Calculated properties

crystal  case  functional  remark  log10 of the forward rate coefficient in s⁻¹ at 200 °C  log10 of the forward rate coefficient in s⁻¹ at 300 °C  log10 of the forward rate coefficient in s⁻¹ at 400 °C
reaction Mo(acac)3* → Mo(acac)2* + acac* on Mo(110) precovered with 4.6 CH3 per nm²  1.75 nm² cell, acac: acetylacetonate  harmonic transition-state theory on RPBE//rev-vdW-DF2  may be too fast, as any rise to the separated fragments isn't counted; the reactant is unbound in this method, so this means little  -3.7  -0.8  1.3